Computed values

Q: What does PBE0-D3(BJ) on r2SCAN+rVV10 geometries give for the reaction Si-H + NH3 → Si-NH2 + H2 of one molecule with one Si-H bond in hydrogenated amorphous silicon, with 10% H (modelled as H12Si108) (at one 1.5 Å bond picked as typical, with the attacked Si bonded to H at 1.50, Si at 2.30, Si at 2.32 and Si at 2.32 Å, and the leaving H to 1 Si) (remark: barely checked against measurements; a learned potential made the glass; other bonds change too; probably about 0.2 eV too low, to judge by coupled cluster on molecules; the highest of 2 saddles; includes the molecule's move from another atom, where it may react more easily)?
A: The reaction barrier measured from the molecule's most stable state beside the bond is 1.60 eV.